Calculated properties

When a bilayer of BiTeCl (Te-Bi-Cl from the bottom) with its upper layer shifted 7/12 of the cell's long diagonal from AbC CaB stacking (sites lettered from the bottom, anions in capitals, AbC AbC is at 1/3) is calculated with r2SCAN+rVV10 (remark: not checked against measurements), the energy relative to AbC AbC stacking is 12.25 meV per unit cell, the interlayer spacing between the facing atomic planes is 3.168 Å and the electrostatic potential step (vacuum above minus below) is -1895.0 mV.